Q: What does r2SCAN+rVV10 give for BaPdP$_{2}$O$_{7}$ (No. 62)?
A: The calculated density is 4.81 g/cm^3, the energy above the lowest-energy combination of other phases is 12 meV atom⁻¹ and the cohesive energy E$_{c}$ is 5.46 eV/atom.

Q: What does r²SCAN give for Sr6Sn2N (Fm-3m)?
A: The maximum on-site magnetic moment is 0.03 Bohr magnetons.

Task: estimate the HSE result for (SF3)(BF4) (P213).
Answer: calculated VBM–CBM gap 7.71 eV

Task: estimate the GGA-PBEsol result for In2S (P-3m1).
Answer: bulk modulus K 24 GPa

Q: What does r²SCAN give for Au$_{3}$Ge$_{2}$Si$_{3}$P$_{6}$ (No. 217)?
A: The calculated density is 6.38 g/cm^3 and the cohesive energy E$_{c}$ is 3.89 eV/atom.

Task: estimate the strained cells' levels (r2SCAN, without spin-orbit coupling) result for ordered W$_{0.5}$Mo$_{0.5}$Te$_{2}$ (No. 8) (temperature: 600, bands: hse06, carriers: holes, doping: 19).
Answer: hole deformation potential Ξ$_{h}$ 1.4 eV

Task: estimate the r2SCAN+D4 result for AuGeTe$_{3}$ (No. 160).
Answer: calculated VBM–CBM gap 0.00 eV

Q: What does r²SCAN give for the (120) surface of MgZnO2 (Pna21)?
A: The IP is 5.73 eV.

Q: What does r²SCAN give for CaNiH3 (Pm-3m)?
A: The calculated density is 3.94 g/cm^3, the energy above the lowest-energy combination of other phases is -22 meV atom⁻¹, the cohesive energy E$_{c}$ is 3.27 eV/atom and the D(E$_{F}$) is 0.16 per eV per atom.

Q: What does the Bethe-Salpeter equation (on r2SCAN's bands, from G0W0's gap) give for YCl$_{3}$ (No. 167) (gap: G0W0)?
A: The calculated first bright exciton energy (based on the G0W0 gap) is 6.53 eV.

Task: estimate the r2SCAN+U result for LaNiO$_{2}$(O$_{2}$) (No. 2) (remark: without scattering by spins).
Answer: lattice thermal conductivity along the a axis at 300 K from the Boltzmann transport equation with r2SCAN+U 7.47 W m⁻¹ K⁻¹, lattice contribution to the thermal conductivity along b at 300 K (Peierls–Boltzmann equation, r2SCAN with a Hubbard U correction) 6.99 W m⁻¹ K⁻¹, c-axis lattice thermal conductivity at 300 K from the Boltzmann transport equation with r2SCAN+U 5.48 W m⁻¹ K⁻¹, lattice thermal conductivity along the most conductive direction at 300 K (BTE, r2SCAN+U) 10.17 W m⁻¹ K⁻¹ and orientation-averaged κ$_{ph}$ at 300 K with all elements monoisotopic (Boltzmann transport, r2SCAN with a Hubbard U correction) 7.20 W m⁻¹ K⁻¹

Task: estimate the r²SCAN result for Y$_{2}$W$_{3}$O$_{12}$ (No. 32).
Answer: bulk modulus K 48 GPa

Q: What does r²SCAN give for the (100) V$_{2}$Mn$_{5}$Co$_{2}$Ga$_{3}$ surface (No. 71)?
A: The surface energy is 1.94 J m⁻².

Q: What does r²SCAN give for K$_{2}$Pd$_{2}$Ge (No. 71)?
A: The shear elastic modulus is 17 GPa and the E-modulus is 43 GPa.

Q: What does r2SCAN+rVV10 give for ordered CdSe$_{1.5}$S$_{0.5}$ (No. 4)?
A: The heat of formation is -0.47 eV/atom.

Q: What does HSE give for Er2HfSeS4 (Pnma) (remark: 4f levels left out)?
A: The calculated direct band gap is 1.84 eV.